Computed values

According to a collision-limit estimate on CCSD(T)//PBE0-D3(BJ), the gas-phase reaction InH2Cl → InHCl + H (remark: not checked against measurements) has a common logarithm of an upper bound on the high-pressure-limit rate constant in s⁻¹ at 200 °C of -15.3, a common logarithm of an upper bound on the high-pressure-limit rate constant in s⁻¹ at 300 °C of -9.7 and a common logarithm of an upper bound on the high-pressure-limit rate constant in s⁻¹ at 400 °C of -5.7.